Relaxed structures from a DFT study of interstitial H in amorphous In-Sn-Zn oxide (In:Sn:Zn = 1:1:1)

They can include metastable forms and reference structures, such as a clean host or a free molecule. Learned potentials proposed many of the starting structures, and made any amorphous part.

A periodic cell (HIn20O90Sn20Zn20, charge +1), relaxed in r2SCAN:
151
Lattice="12.3231 0 0 0 12.3231 0 0 0 12.3231" pbc="T T T"
O 1.134 6.459 0.102
O 0.801 10.545 0.096
O 10.425 10.772 0.089
Zn 8.717 11.784 0.318
Zn 2.564 11.327 0.439
In 5.525 5.244 0.566
Zn 10.479 1.979 0.695
O 7.696 4.849 0.728
O 5.376 3.194 0.909
O 2.222 1.146 0.953
O 2.595 8.582 1.019
In 7.36 2.71 1.072
O 5.83 7.379 1.075
O 8.691 8.348 1.083
O 10.626 5.734 1.194
O 11.88 0.283 1.261
O 8.854 1.235 1.375
In 4.353 1.389 1.385
O 2.46 4.548 1.408
O 6.274 0.579 1.53
O 11.9 8.523 1.47
Sn 11.765 10.574 1.686
O 11.657 2.951 1.806
In 8.795 6.358 1.807
In 2.744 6.629 1.907
In 5.824 10.719 1.87
O 3.806 11.255 1.886
O 7.984 11.053 2.011
Sn 0.735 1.597 2.274
Zn 11.42 4.686 2.591
O 4.847 5.384 2.702
Zn 8.682 9.408 2.916
Sn 7.679 0.525 3.024
Sn 5.68 7.398 3.144
Zn 2.872 9.941 3.222
O 0.885 10.237 3.185
O 10.558 10.22 3.247
O 7.318 2.721 3.314
In 3.182 3.943 3.323
O 3.78 8.076 3.288
O 6.551 9.215 3.27
O 4.127 1.927 3.418
O 7.342 6.138 3.372
In 11.528 8 3.491
O 1.379 2.98 3.601
O 9.502 7.568 3.649
O 9.693 4.734 3.755
O 12.192 6.03 3.843
O 2.303 5.904 3.908
H 1.246 5.905 3.97
O 0.408 0.645 4.081
O 6.125 12.041 4.141
In 6.102 4.395 4.17
O 9.166 0.814 4.27
In 9.121 2.92 4.629
In 11.993 11.059 4.694
O 3.29 11.269 4.697
Sn 4.436 0.618 4.939
Sn 8.796 6.125 4.988
O 5.451 6.678 5.081
Zn 6.525 10.298 5.064
O 4.208 4.175 5.215
O 8.389 10.536 5.318
Sn 0.789 2.228 5.389
O 11.147 2.847 5.358
Zn 11.646 4.871 5.365
In 3.33 6.912 5.5
O 11.512 8.771 5.511
O 7.571 4.564 5.644
O 2.351 8.844 5.638
O 2.816 1.637 6.003
O 8.093 7.698 6.045
O 5.261 9.256 6.047
O 0.983 4.167 6.107
In 8.97 0.093 6.261
O 10.852 11.369 6.331
O 5.603 1.899 6.351
In 9.603 9.263 6.395
O 10.187 5.56 6.456
Zn 0.715 8.226 6.535
Sn 3.477 10.274 6.48
O 8.717 2.233 6.594
O 4.81 11.793 6.675
Sn 6.166 7.591 6.777
Sn 4.003 3.104 6.93
O 1.752 6.565 6.964
O 0.327 1.281 7.102
Zn 10.793 2.241 7.285
In 7.195 3.443 7.468
O 4.35 6.995 7.515
O 2.095 11.47 7.725
O 7.551 12.002 7.728
O 5.273 4.153 7.994
Sn 1.19 4.904 8.031
Sn 5.733 0.505 8.111
O 2.355 3.263 8.143
Sn 2.006 1.129 8.169
O 6.883 6.36 8.265
O 7.008 9.047 8.263
Zn 11.145 11.476 8.253
O 10.08 0.805 8.42
O 11.587 3.628 8.446
O 0.766 8.825 8.381
O 3.453 9.414 8.369
O 9.654 10.066 8.363
Sn 10.285 5.254 8.517
O 3.985 1.417 8.605
Zn 2.54 7.535 8.645
O 9.758 7.271 8.656
O 8.56 4.142 8.886
O 12.119 6.106 8.874
Zn 5.201 9.351 9.12
O 6.704 1.956 9.166
Zn 11.537 8.043 9.188
In 4.928 5.816 9.272
Sn 7.957 10.735 9.274
Sn 7.951 7.631 9.401
Sn 1.855 10.285 9.417
O 2.645 5.708 9.535
O 5.846 11.204 9.479
O 12.291 11.004 9.699
In 8.823 1.565 9.885
O 1.166 1.259 10.036
Zn 12.099 2.732 10.167
O 5.293 7.779 10.238
Zn 5.262 2.711 10.604
O 10.068 5.05 10.587
O 2.224 8.609 10.63
O 8.238 9.231 10.682
O 8.361 12.037 10.749
O 6.008 4.618 10.751
O 2.941 11.325 10.806
Sn 8.085 4.706 10.932
O 3.413 3.332 11.019
O 10.814 1.576 11.142
O 7.866 6.693 11.124
Zn 2.726 1.53 11.172
O 0.525 4.174 11.172
O 11.464 8.005 11.155
Zn 4.938 11.527 11.16
O 8.238 2.787 11.45
In 11.888 12.114 11.351
O 4.619 1.026 11.594
Sn 2.348 4.868 11.612
In 11.579 5.783 11.721
In 4.142 8.307 11.898
Zn 9.902 8.911 11.967
O 3.805 6.202 12.164
Zn 7.091 8.413 12.238
Sn 0.904 8.453 12.192
O 5.574 9.929 12.221

A periodic cell (HIn20O90Sn20Zn20, charge +1), relaxed in HSE06:
151
Lattice="12.3231 0 0 0 12.3231 0 0 0 12.3231" pbc="T T T"
O 1.117 6.448 0.087
O 0.788 10.522 0.106
O 10.425 10.759 0.114
Zn 8.708 11.772 0.321
Zn 2.551 11.328 0.451
In 5.522 5.242 0.561
Zn 10.512 1.924 0.731
O 7.698 4.876 0.703
O 5.433 3.162 0.782
O 2.232 1.139 0.997
O 2.584 8.542 1.009
In 7.417 2.761 1.069
O 5.827 7.352 1.083
O 8.674 8.332 1.067
O 10.6 5.707 1.202
O 11.899 0.256 1.285
O 8.834 1.238 1.363
In 4.367 1.402 1.388
O 2.467 4.569 1.431
O 6.247 0.544 1.532
O 11.929 8.511 1.507
Sn 11.777 10.552 1.698
O 11.672 2.92 1.839
In 8.786 6.363 1.812
In 5.814 10.698 1.839
In 2.752 6.624 1.917
O 3.802 11.201 1.888
O 7.964 11.058 2.013
Sn 0.745 1.575 2.302
Zn 11.408 4.673 2.598
O 4.871 5.338 2.698
Zn 8.673 9.409 2.893
Sn 7.645 0.534 3.006
Sn 5.681 7.386 3.137
O 6.528 9.21 3.25
O 10.555 10.208 3.238
O 0.877 10.284 3.196
O 7.318 2.732 3.283
In 3.179 3.949 3.346
O 3.785 8.052 3.281
Zn 2.868 9.965 3.253
O 4.152 1.935 3.411
O 7.341 6.136 3.377
In 11.506 7.976 3.507
O 1.407 2.952 3.617
O 9.492 7.546 3.649
O 9.687 4.717 3.781
O 12.19 6.025 3.844
O 2.312 5.912 3.927
H 1.271 5.904 3.989
O 0.399 0.655 4.101
In 6.106 4.385 4.177
O 6.133 12.076 4.167
O 9.119 0.818 4.258
In 9.121 2.906 4.636
In 11.954 11.081 4.678
O 3.313 11.29 4.72
Sn 4.446 0.636 4.95
Sn 8.784 6.112 4.994
Zn 6.516 10.308 5.037
O 5.445 6.702 5.073
O 4.23 4.151 5.21
O 8.384 10.527 5.317
Sn 0.791 2.24 5.4
O 11.149 2.833 5.359
Zn 11.626 4.869 5.368
In 3.337 6.958 5.495
O 11.502 8.775 5.508
O 7.567 4.555 5.64
O 2.372 8.878 5.645
O 2.831 1.655 5.997
O 8.096 7.691 6.044
O 0.959 4.173 6.118
O 5.269 9.275 6.061
In 8.943 0.086 6.24
O 5.611 1.898 6.349
O 10.834 11.397 6.317
In 9.598 9.267 6.381
O 10.168 5.559 6.457
Zn 0.729 8.258 6.532
Sn 3.491 10.301 6.499
O 8.714 2.221 6.585
O 4.815 11.813 6.69
Sn 6.167 7.606 6.764
Sn 4.028 3.101 6.934
O 1.771 6.581 6.949
O 0.356 1.295 7.103
Zn 10.8 2.233 7.294
In 7.211 3.434 7.476
O 4.361 7.012 7.502
O 2.116 11.485 7.746
O 7.55 12.001 7.725
O 5.297 4.172 7.961
Sn 1.224 4.924 8.011
Sn 5.744 0.521 8.115
O 2.372 3.284 8.112
Sn 2.028 1.143 8.161
O 6.878 6.402 8.252
O 7.01 9.053 8.267
O 9.632 10.072 8.335
Zn 11.12 11.484 8.253
O 10.076 0.821 8.447
O 0.768 8.838 8.382
O 3.45 9.43 8.374
O 11.566 3.622 8.462
Sn 10.299 5.252 8.509
O 3.996 1.436 8.575
O 9.787 7.269 8.646
Zn 2.556 7.544 8.64
O 12.134 6.09 8.829
O 8.546 4.212 8.868
Zn 5.205 9.346 9.119
O 6.738 1.952 9.153
In 4.942 5.822 9.247
Zn 11.575 8.01 9.211
Sn 7.948 10.733 9.258
Sn 7.99 7.641 9.36
Sn 1.85 10.289 9.419
O 2.65 5.708 9.525
O 5.851 11.214 9.473
O 12.297 11.023 9.696
In 8.815 1.542 9.905
O 1.195 1.276 10.009
Zn 12.107 2.719 10.171
O 5.237 7.771 10.233
O 10.06 5.095 10.575
O 2.193 8.617 10.635
O 6.01 4.641 10.737
O 8.247 9.227 10.652
O 8.365 12.014 10.742
Zn 5.266 2.742 10.765
O 2.926 11.3 10.817
Sn 8.081 4.727 10.899
O 3.388 3.345 11.061
O 7.844 6.705 11.072
Zn 4.915 11.514 11.142
Zn 2.708 1.542 11.185
O 10.837 1.542 11.17
O 0.517 4.172 11.192
O 11.463 7.994 11.176
O 8.254 2.817 11.426
In 11.86 12.069 11.366
O 4.583 1.006 11.61
Sn 2.331 4.879 11.624
In 11.565 5.759 11.747
In 4.111 8.292 11.887
Zn 9.884 8.91 11.951
O 3.797 6.19 12.176
Sn 0.896 8.437 12.201
Zn 7.073 8.373 12.202
O 5.555 9.9 12.208

A periodic cell (HIn20O90Sn20Zn20, charge +1), relaxed in r2SCAN:
151
Lattice="12.3231 0 0 0 12.3231 0 0 0 12.3231" pbc="T T T"
O 1.192 6.45 0.087
O 0.819 10.501 0.077
O 10.428 10.712 0.097
Zn 8.744 11.777 0.341
Zn 2.572 11.312 0.418
Zn 10.31 2.16 0.513
In 5.338 5.163 0.573
O 5.366 3.111 0.823
O 7.624 4.829 0.786
O 2.198 1.168 0.924
O 2.66 8.556 0.927
In 7.341 2.693 1.115
O 5.667 7.299 1.067
O 8.642 8.334 1.094
O 11.886 0.212 1.233
O 2.91 4.796 1.227
O 10.583 5.725 1.204
O 8.859 1.218 1.411
In 4.328 1.337 1.409
O 12.003 8.467 1.501
O 6.266 0.555 1.554
O 11.578 2.931 1.719
Sn 11.79 10.523 1.671
In 8.736 6.348 1.806
In 5.807 10.706 1.901
O 3.784 11.285 1.893
In 2.629 6.759 1.998
O 7.983 11.027 2.025
Sn 0.664 1.588 2.2
Zn 11.296 4.612 2.585
O 4.926 5.304 2.782
Zn 8.657 9.382 2.931
Sn 7.689 0.49 3.038
Sn 5.645 7.353 3.164
O 0.885 10.246 3.205
O 10.566 10.176 3.229
O 7.306 2.687 3.345
In 3.177 4.013 3.315
O 3.763 8.114 3.311
O 6.527 9.176 3.269
Zn 2.869 9.996 3.274
O 4.163 1.981 3.425
O 7.329 6.147 3.408
O 1.37 3.007 3.478
In 11.492 8.036 3.514
O 9.493 7.54 3.645
O 9.675 4.71 3.796
O 12.134 5.996 3.831
H 0.864 5.913 3.913
O 2.247 5.906 3.858
O 0.399 0.671 4.028
In 6.08 4.316 4.234
O 6.12 12.019 4.151
O 9.163 0.788 4.3
In 9.086 2.891 4.661
In 11.964 11.1 4.673
O 3.295 11.308 4.71
Sn 4.455 0.651 4.95
Sn 8.747 6.127 4.998
O 5.392 6.689 5.12
Zn 6.531 10.275 5.088
Sn 0.808 2.245 5.321
O 11.135 2.813 5.324
O 4.157 4.2 5.261
O 8.396 10.519 5.328
Zn 11.544 4.816 5.385
In 3.276 6.882 5.472
O 11.466 8.735 5.534
O 2.349 8.863 5.639
O 7.542 4.562 5.678
O 2.818 1.652 5.968
O 0.945 4.183 6.026
O 8.041 7.695 6.038
O 5.256 9.259 6.083
In 8.984 0.089 6.294
O 10.865 11.363 6.33
O 5.611 1.931 6.354
In 9.56 9.23 6.446
O 10.126 5.56 6.467
Zn 0.702 8.259 6.534
Sn 3.479 10.292 6.479
O 8.699 2.243 6.623
O 4.821 11.811 6.684
Sn 6.128 7.57 6.817
O 1.717 6.573 6.9
O 0.332 1.285 7.033
Sn 3.996 3.117 6.967
Zn 10.823 2.236 7.274
In 7.187 3.472 7.527
O 4.334 6.979 7.626
O 2.085 11.47 7.708
O 7.559 11.999 7.742
Sn 1.121 4.907 7.96
Sn 5.747 0.518 8.126
Sn 1.997 1.133 8.126
O 2.294 3.251 8.079
O 5.256 4.159 8.052
O 7.057 9.072 8.227
Zn 11.178 11.482 8.247
O 6.879 6.325 8.286
O 10.088 0.799 8.388
O 11.595 3.652 8.429
O 0.747 8.826 8.39
O 3.465 9.431 8.363
O 9.695 10.08 8.384
Sn 10.238 5.28 8.535
O 3.982 1.431 8.57
Zn 2.522 7.512 8.599
O 9.665 7.282 8.703
O 12.052 6.151 8.771
O 8.592 4.073 8.948
Zn 5.231 9.414 9.052
O 6.726 1.945 9.211
Zn 11.473 8.058 9.172
Sn 7.993 10.745 9.295
O 2.455 5.661 9.421
In 4.953 5.811 9.39
Sn 1.86 10.278 9.401
Sn 7.837 7.638 9.475
O 5.876 11.232 9.502
O 12.304 11.009 9.709
In 8.851 1.599 9.87
O 1.183 1.259 9.993
Zn 12.151 2.744 10.141
O 5.569 7.911 10.225
O 10.094 5.062 10.608
O 2.264 8.566 10.579
Zn 5.268 2.683 10.672
O 8.239 9.25 10.708
O 6.115 4.516 10.756
O 2.953 11.284 10.798
O 8.423 12.061 10.758
O 3.405 3.318 10.953
Sn 8.127 4.699 11.024
O 10.857 1.57 11.075
Zn 2.719 1.524 11.154
O 0.525 4.154 11.239
O 7.913 6.688 11.203
O 11.469 7.985 11.164
Zn 4.946 11.493 11.179
Sn 2.371 4.915 11.447
In 11.859 12.094 11.364
O 4.029 6.127 11.475
O 4.59 0.984 11.607
O 8.476 2.792 11.581
In 11.593 5.781 11.761
In 4.193 8.254 11.813
Zn 9.858 8.876 11.946
Sn 0.932 8.441 12.136
Zn 7.037 8.385 12.265
O 5.568 9.911 12.266

A periodic cell (HIn20O90Sn20Zn20, charge +1), relaxed in HSE06:
151
Lattice="12.3231 0 0 0 12.3231 0 0 0 12.3231" pbc="T T T"
O 1.193 6.442 0.092
O 0.804 10.475 0.095
O 10.423 10.687 0.132
Zn 8.716 11.746 0.347
Zn 2.554 11.326 0.432
Zn 10.347 2.086 0.548
In 5.288 5.141 0.567
O 5.408 3.098 0.818
O 7.635 4.837 0.765
O 2.211 1.168 0.946
O 2.655 8.525 0.928
In 7.38 2.726 1.101
O 5.607 7.255 1.083
O 8.584 8.314 1.071
O 2.99 4.823 1.172
O 10.541 5.708 1.21
O 11.903 0.187 1.253
O 8.828 1.207 1.395
In 4.345 1.348 1.407
O 12.03 8.454 1.545
O 6.241 0.511 1.561
O 11.588 2.902 1.748
Sn 11.795 10.499 1.69
In 8.698 6.351 1.801
In 5.782 10.689 1.902
O 3.764 11.252 1.912
In 2.611 6.739 1.964
O 7.959 11.018 2.04
Sn 0.681 1.574 2.209
Zn 11.236 4.587 2.592
O 4.934 5.266 2.811
Zn 8.623 9.36 2.906
Sn 7.658 0.486 3.027
Sn 5.619 7.322 3.175
O 10.561 10.15 3.233
O 0.863 10.299 3.224
O 7.317 2.666 3.322
In 3.187 4.02 3.327
O 3.73 8.08 3.332
O 6.477 9.155 3.265
Zn 2.842 10.048 3.31
O 4.193 1.979 3.421
O 7.296 6.144 3.414
O 1.412 2.985 3.471
In 11.441 8.029 3.543
O 9.458 7.511 3.634
O 9.631 4.682 3.805
O 2.212 5.891 3.801
O 12.088 5.989 3.829
H 0.796 5.9 3.885
O 0.396 0.695 4.031
In 6.076 4.233 4.218
O 6.125 12.034 4.174
O 9.124 0.77 4.293
In 9.091 2.859 4.665
In 11.926 11.149 4.654
O 3.316 11.332 4.744
Sn 4.466 0.667 4.963
Sn 8.695 6.103 4.992
Zn 6.518 10.269 5.086
O 4.187 4.156 5.242
O 5.319 6.73 5.162
Sn 0.821 2.268 5.313
O 11.14 2.801 5.311
In 3.219 6.994 5.33
Zn 11.492 4.809 5.385
O 8.388 10.497 5.362
O 11.432 8.683 5.566
O 7.504 4.542 5.663
O 2.327 8.938 5.652
O 2.836 1.669 5.962
O 0.913 4.206 5.997
O 8.007 7.678 6.027
O 5.245 9.272 6.122
In 8.971 0.069 6.286
O 10.87 11.402 6.318
O 5.624 1.93 6.353
O 10.05 5.521 6.446
In 9.538 9.196 6.457
Sn 3.485 10.329 6.516
O 8.704 2.227 6.612
Zn 0.704 8.258 6.565
O 4.83 11.833 6.699
Sn 6.109 7.577 6.839
O 1.829 6.591 6.857
O 0.367 1.319 7.017
Sn 4.037 3.13 6.965
Zn 10.85 2.238 7.283
In 7.216 3.462 7.525
O 2.101 11.501 7.733
O 4.416 7.053 7.839
O 7.565 12.016 7.753
Sn 1.139 4.931 7.897
O 2.325 3.29 8.019
O 5.298 4.174 8.041
Sn 5.758 0.525 8.132
Sn 2.027 1.169 8.102
O 7.066 9.073 8.239
Zn 11.164 11.492 8.249
O 6.934 6.353 8.287
O 10.098 0.825 8.41
O 11.611 3.671 8.437
O 0.782 8.833 8.414
O 3.478 9.484 8.392
O 9.672 10.108 8.352
Sn 10.244 5.287 8.5
O 12.027 6.196 8.518
O 4.005 1.461 8.551
Zn 2.561 7.509 8.607
O 9.697 7.303 8.67
O 8.601 4.109 8.939
Zn 5.244 9.377 9.082
O 6.748 1.942 9.209
Zn 11.52 8.023 9.189
Sn 7.984 10.748 9.284
O 2.302 5.676 9.431
In 5.09 5.818 9.423
Sn 1.868 10.299 9.413
Sn 7.901 7.657 9.455
O 5.883 11.239 9.501
O 12.316 11.03 9.713
O 1.225 1.302 9.947
In 8.858 1.577 9.888
Zn 12.167 2.741 10.145
O 5.675 7.962 10.344
O 10.135 5.103 10.57
O 2.267 8.593 10.606
Zn 5.278 2.683 10.674
O 8.281 9.258 10.683
O 6.158 4.509 10.769
O 2.933 11.299 10.819
O 8.433 12.044 10.755
O 3.419 3.34 10.947
Sn 8.168 4.705 11.006
Zn 2.724 1.544 11.148
O 10.888 1.534 11.1
O 7.967 6.68 11.161
O 11.486 7.957 11.184
Zn 4.931 11.495 11.17
O 0.526 4.141 11.288
Sn 2.366 4.928 11.393
O 4.04 6.128 11.387
In 11.82 12.039 11.387
O 4.584 0.99 11.614
O 8.51 2.809 11.563
In 11.593 5.747 11.811
In 4.176 8.246 11.819
Zn 9.844 8.852 11.95
Sn 0.932 8.43 12.147
Zn 6.987 8.35 12.19
O 5.531 9.915 12.286

A periodic cell (HIn20O90Sn20Zn20, charge +1), relaxed in r2SCAN:
151
Lattice="12.3231 0 0 0 12.3231 0 0 0 12.3231" pbc="T T T"
O 0.791 10.564 0
O 1.093 6.453 0.076
O 10.424 10.795 0.097
Zn 8.74 11.826 0.358
Zn 2.518 11.351 0.45
Zn 10.412 2.103 0.605
In 5.365 5.15 0.567
O 7.611 4.833 0.781
O 2.244 1.182 0.883
O 5.368 3.094 0.875
In 7.372 2.711 1.14
O 10.527 5.725 1.101
O 5.666 7.284 1.068
O 8.591 8.33 1.079
O 2.548 8.432 1.089
O 11.894 0.385 1.18
In 4.379 1.28 1.374
O 2.704 4.761 1.353
O 6.334 0.531 1.507
O 8.904 1.221 1.458
O 11.951 8.667 1.553
Sn 11.825 10.7 1.635
O 11.616 3.051 1.765
In 8.739 6.339 1.82
In 5.885 10.674 1.812
O 3.882 11.285 1.801
Sn 0.768 1.76 2.115
O 8.031 11.009 2.077
In 2.135 6.647 2.23
Zn 11.373 4.82 2.567
O 5.023 5.236 2.742
O 1.24 10.597 2.819
Zn 8.527 9.292 2.913
Sn 7.663 0.503 3.048
Sn 5.605 7.286 3.151
O 6.448 9.152 3.246
Zn 3.1 9.899 3.154
In 3.346 3.93 3.299
O 0.137 6.4 3.307
O 10.757 10.451 3.31
O 4.127 1.853 3.384
O 7.404 2.66 3.377
O 7.384 6.179 3.441
O 3.722 8.037 3.402
H 1.281 11.384 3.401
O 1.428 3.079 3.52
O 9.483 7.643 3.624
In 11.453 8.255 3.584
O 9.761 4.771 3.75
O 0.624 0.636 3.864
O 2.534 5.736 4.104
O 6.134 12.039 4.173
O 9.145 0.717 4.326
In 6.204 4.375 4.252
In 11.099 12.203 4.481
In 9.212 2.983 4.704
O 3.354 11.225 4.665
Zn 0.758 5.564 4.94
Sn 4.45 0.606 4.958
Sn 8.906 6.141 5.06
O 5.454 6.621 5.128
Zn 6.44 10.24 5.065
O 11.122 2.114 5.187
O 4.345 3.986 5.228
Sn 0.86 2.214 5.301
O 8.285 10.545 5.355
In 3.373 7.034 5.532
O 7.649 4.549 5.687
O 11.295 8.411 5.668
O 2.261 8.863 5.706
O 2.833 1.611 5.959
O 0.684 4.067 6.058
O 8.07 7.686 6.065
O 5.178 9.183 6.052
O 10.701 11.364 6.298
In 8.81 0.103 6.413
In 9.535 9.29 6.421
O 5.627 1.84 6.456
O 10.144 5.381 6.477
Sn 3.425 10.283 6.498
O 8.69 2.227 6.595
Zn 0.619 8.296 6.58
O 1.54 6.451 6.713
O 4.784 11.767 6.711
Sn 6.152 7.546 6.817
O 0.358 1.222 7.011
Sn 4.015 3.07 6.98
Zn 10.86 2.165 7.258
In 7.159 3.438 7.509
O 4.283 6.965 7.581
O 2.085 11.443 7.744
O 7.464 11.966 7.837
O 2.261 3.237 8.012
Sn 1.048 4.864 7.975
O 5.236 4.15 8.066
Sn 5.664 0.477 8.194
Sn 1.96 1.103 8.155
Zn 11.107 11.463 8.201
O 6.841 6.304 8.299
O 6.987 9.024 8.262
O 10.035 0.795 8.409
O 11.579 3.582 8.431
O 3.429 9.39 8.39
O 9.619 10.077 8.397
Sn 10.204 5.214 8.473
O 0.792 8.712 8.465
O 3.917 1.419 8.617
O 9.681 7.244 8.693
Zn 2.486 7.493 8.652
O 12.027 6.071 8.894
O 8.544 4.002 8.95
Zn 5.174 9.329 9.134
O 6.665 1.92 9.236
Zn 11.46 7.999 9.202
O 2.446 5.657 9.396
In 4.889 5.795 9.409
Sn 7.873 7.601 9.443
Sn 1.846 10.26 9.441
Sn 7.931 10.708 9.352
O 5.806 11.166 9.537
O 12.269 10.984 9.634
In 8.793 1.592 9.891
O 1.122 1.25 10.014
Zn 12.086 2.752 10.161
O 5.443 7.82 10.287
O 10.054 4.999 10.557
Zn 5.267 2.679 10.688
O 2.261 8.611 10.696
O 8.215 9.206 10.716
O 6.072 4.52 10.772
O 2.896 11.371 10.793
O 8.358 12.049 10.786
O 3.375 3.306 10.984
Sn 8.097 4.667 11.006
Zn 2.736 1.486 11.114
O 10.795 1.588 11.095
O 7.888 6.657 11.171
O 11.432 8.031 11.194
Zn 4.881 11.445 11.203
O 0.494 4.123 11.271
In 11.859 12.134 11.263
O 4.62 0.968 11.585
O 8.373 2.765 11.579
Sn 2.321 4.874 11.554
O 3.958 6.058 11.563
In 11.545 5.79 11.661
In 4.111 8.163 11.957
Zn 9.844 8.931 12.002
Zn 7 8.302 12.205
Sn 0.88 8.466 12.204
O 5.529 9.844 12.234

A periodic cell (HIn20O90Sn20Zn20, charge +1), relaxed in HSE06:
151
Lattice="12.3231 0 0 0 12.3231 0 0 0 12.3231" pbc="T T T"
O 0.777 10.553 0.015
O 1.064 6.443 0.08
O 10.432 10.795 0.119
Zn 8.736 11.81 0.357
Zn 2.509 11.343 0.483
In 5.403 5.149 0.552
Zn 10.497 2.005 0.681
O 7.629 4.844 0.731
O 5.413 3.084 0.828
O 2.262 1.175 0.932
O 8.574 8.301 1.05
In 7.414 2.734 1.109
O 10.521 5.711 1.125
O 5.671 7.274 1.066
O 2.523 8.388 1.095
O 11.919 0.381 1.213
O 8.888 1.224 1.428
In 4.405 1.286 1.381
O 2.6 4.718 1.41
O 6.333 0.504 1.508
O 11.959 8.673 1.576
Sn 11.839 10.698 1.651
O 11.662 3.028 1.809
In 8.733 6.329 1.81
In 5.896 10.657 1.762
O 3.909 11.258 1.799
O 8.027 11.008 2.08
Sn 0.804 1.744 2.165
In 2.106 6.627 2.238
Zn 11.365 4.806 2.59
O 5.019 5.219 2.72
O 1.272 10.64 2.791
Zn 8.487 9.256 2.875
Sn 7.656 0.512 3.033
Sn 5.594 7.281 3.132
O 6.431 9.152 3.219
Zn 3.119 9.921 3.183
O 7.419 2.666 3.341
In 3.341 3.937 3.323
O 0.135 6.4 3.328
O 10.797 10.466 3.324
O 4.147 1.857 3.381
O 7.376 6.175 3.419
O 3.73 8.043 3.398
H 1.286 11.41 3.392
O 1.455 3.049 3.57
O 9.472 7.631 3.621
In 11.431 8.241 3.582
O 9.749 4.755 3.769
O 0.617 0.635 3.9
O 2.546 5.754 4.111
In 6.212 4.367 4.22
O 6.162 12.091 4.209
O 9.147 0.724 4.297
In 11.094 12.211 4.492
In 9.214 2.971 4.709
O 3.381 11.244 4.688
Sn 4.462 0.624 4.967
Zn 0.778 5.576 4.965
Zn 6.434 10.258 5.033
Sn 8.887 6.129 5.059
O 5.458 6.652 5.102
O 11.124 2.113 5.216
O 4.373 3.977 5.214
Sn 0.862 2.216 5.334
O 8.278 10.55 5.365
In 3.381 7.069 5.513
O 7.637 4.542 5.666
O 11.304 8.458 5.653
O 2.285 8.894 5.716
O 2.849 1.628 5.959
O 0.693 4.07 6.078
O 8.074 7.684 6.062
O 5.193 9.211 6.062
O 10.672 11.407 6.307
In 8.777 0.102 6.389
In 9.538 9.303 6.399
O 5.623 1.842 6.456
O 10.126 5.398 6.472
Sn 3.441 10.305 6.518
O 8.664 2.212 6.576
Zn 0.631 8.326 6.571
O 1.548 6.466 6.707
O 4.785 11.788 6.724
Sn 6.147 7.563 6.793
O 0.39 1.23 7.03
Sn 4.031 3.074 6.968
Zn 10.873 2.151 7.276
In 7.163 3.435 7.499
O 4.288 6.986 7.534
O 2.109 11.46 7.773
O 7.467 11.983 7.847
O 2.287 3.249 7.999
O 5.249 4.166 8.031
Sn 1.089 4.874 7.975
Sn 5.669 0.49 8.195
Sn 1.985 1.114 8.171
Zn 11.065 11.469 8.221
O 6.824 6.352 8.278
O 6.977 9.024 8.277
O 10.03 0.82 8.443
O 11.58 3.582 8.44
O 3.423 9.403 8.398
O 9.584 10.079 8.371
Sn 10.233 5.211 8.456
O 0.801 8.726 8.459
O 3.93 1.432 8.613
Zn 2.5 7.506 8.627
O 9.731 7.242 8.668
O 8.527 4.092 8.906
O 12.055 6.053 8.867
Zn 5.168 9.311 9.148
O 6.676 1.925 9.219
Zn 11.513 7.964 9.227
Sn 7.905 10.695 9.333
O 2.494 5.671 9.378
In 4.874 5.802 9.378
Sn 7.936 7.601 9.378
Sn 1.843 10.263 9.449
O 5.799 11.169 9.524
O 12.27 10.991 9.634
In 8.77 1.544 9.912
O 1.136 1.256 10.01
Zn 12.078 2.737 10.172
O 5.317 7.784 10.285
O 10.041 5.036 10.542
Zn 5.253 2.689 10.74
O 6.045 4.542 10.745
O 2.222 8.629 10.716
O 8.219 9.187 10.68
O 2.873 11.361 10.812
O 8.345 12.009 10.781
Sn 8.077 4.675 10.936
O 3.347 3.299 11.033
Zn 2.722 1.478 11.147
O 10.806 1.555 11.137
O 7.843 6.655 11.09
O 11.427 8.016 11.213
Zn 4.855 11.436 11.183
O 0.488 4.132 11.263
In 11.858 12.105 11.273
O 8.316 2.78 11.508
O 4.607 0.956 11.602
Sn 2.304 4.851 11.624
In 11.525 5.764 11.689
O 3.917 6.027 11.66
In 4.073 8.133 11.97
Zn 9.834 8.938 11.99
Zn 6.981 8.264 12.148
Sn 0.864 8.453 12.218
O 5.514 9.816 12.21
